## CdSnAs2 in P-4m2, Se substituting for As, 1 in 16
hybrid DFT (HSE06) results
calculated electronic gap between occupied and empty levels: 0.000 eV

## Ca1 Fe1 O6 Te1 in P312, neutral O_{i}, supercell of 27 atoms
r²SCAN0 results
calculated electronic gap between occupied and empty levels: 2.486 eV
total spin moment per cell: 8 Bohr magnetons
maximum spin magnetic moment on a single atom: 1.920 Bohr magnetons

## Mo2 S6 Sn1 in P3m1, Fe_{Mo} (site 1 of 2), 1 of 8 replaced
LDA+U results
remark: doubtful: the moment doesn't fit the electron count, so bands are partly filled on this k-mesh
calculated electronic gap between occupied and empty levels: 0.000 eV

## stannite Cu2ZnSnSe4, Bi_{Se}, 1 of 16 replaced
hybrid DFT (HSE06) results
calculated electronic gap between occupied and empty levels: 0.000 eV

## open-framework Si (Si24), F_{Si} (site 2 of 3), 1 of 36 replaced
DFT (r2SCAN) results
calculated electronic gap between occupied and empty levels: 0.000 eV

## Cd3 Hg2 Te6 Zn1 in Pm, neutral Te_{i}, supercell of 24 atoms
hybrid DFT (HSE06) results
remark: doubtful: the cell, or its vacuum, may be too small for this result
calculated electronic gap between occupied and empty levels: 0.000 eV

## B4 W1 Y1 in Pbam, Hf_{Y}, 1 of 8 replaced
DFT (LDA) results
calculated electronic gap between occupied and empty levels: 0.000 eV

## Ge1 S2 in I-42d, Nb_{Ge}, 1 of 10 replaced
hybrid DFT (HSE06) results
calculated electronic gap between occupied and empty levels: 1.671 eV
total spin moment per cell: 1 Bohr magnetons
maximum spin magnetic moment on a single atom: 0.580 Bohr magnetons

## In4PAs2Sb in P1, Si substituting for P, 1 in 4
BEEF-vdW results
calculated electronic gap between occupied and empty levels: 0.000 eV

## Ge2 Si3 Sn1 in P1, neutral Va_{Ge} (next to 2 Ge and 2 Si), supercell of 48 atoms
vdW-DF3-opt2 results
calculated electronic gap between occupied and empty levels: 0.000 eV

## B1 Rh3 Zr1 in Pm-3m, Au_{Rh}, 1 of 24 replaced
BLYP results
calculated electronic gap between occupied and empty levels: 0.000 eV

## MgCdS2 in P-4m2, Cu substituting for Mg, 1 in 8
DSH results
calculated electronic gap between occupied and empty levels: 3.801 eV
total spin moment per cell: 1 Bohr magnetons
maximum spin magnetic moment on a single atom: 0.879 Bohr magnetons

## ordered Ta0.5Nb0.5P in Pc, neutral Va_{P} (next to 1 Nb and 5 Ta), supercell of 32 atoms
hybrid DFT (HSE06) results
calculated electronic gap between occupied and empty levels: 0.000 eV

## Cr1 F5 in Pbcm, Mn_{Cr}, 1 of 4 replaced
hybrid DFT (HSE06) results
calculated electronic gap between occupied and empty levels: 1.782 eV
total spin moment per cell: 5 Bohr magnetons
maximum spin magnetic moment on a single atom: 2.145 Bohr magnetons

## Pb1 S3 Sn2 in P-3m1, In_{Pb}, 1 of 4 replaced
DFT (PBEsol) results
calculated electronic gap between occupied and empty levels: 0.000 eV

## InGa5P5As in Cm, Sn substituting for P (site 5 of 5), 1 in 15
rev-vdW-DF2 results
calculated electronic gap between occupied and empty levels: 0.000 eV

## Cu2HgSiS4 in Pmn21, Mn substituting for Si, 1 in 4
hybrid DFT (HSE06) results
remark: doubtful: the run may have ended in a false, metastable or unconverged electronic or spin state
calculated electronic gap between occupied and empty levels: 0.000 eV
total spin moment per cell: 3 Bohr magnetons
maximum spin magnetic moment on a single atom: 4.022 Bohr magnetons

## Bi8 Cl1 Se5 in R3m, dopant pair: middle
GAM results
calculated electronic gap between occupied and empty levels: 0.000 eV

## La2 N2 Pt1 in I4/mmm, P_{N}, 1 of 10 replaced
hybrid DFT (HSE06) results
calculated electronic gap between occupied and empty levels: 0.000 eV

## Cr1 Cu1 O2 in C2/m, neutral H_{i}, supercell of 32 atoms
M06-2X results
calculated electronic gap between occupied and empty levels: 4.719 eV
total spin moment per cell: 1 Bohr magnetons
maximum spin magnetic moment on a single atom: 2.927 Bohr magnetons

## Ag1 Ga1 Se1 Te1 in I2_12_12_1, Sn_{Ga}, 1 of 8 replaced
DFT (PBEsol) results
calculated electronic gap between occupied and empty levels: 0.000 eV

## Au1 Bi1 K2 in Cmcm, Ge_{Bi}, 1 of 8 replaced
DFT (PBEsol) results
calculated electronic gap between occupied and empty levels: 0.088 eV

## YRhH6 in R-3m, Er substituting for Y, 1 in 4
DD-r²SCANH results
calculated electronic gap between occupied and empty levels: 1.970 eV
total spin moment per cell: 3 Bohr magnetons
maximum spin magnetic moment on a single atom: 2.995 Bohr magnetons

## In1 O3 Y1 in P6_3cm, Au_{In}, 1 of 6 replaced
HLE17 results
calculated electronic gap between occupied and empty levels: 1.340 eV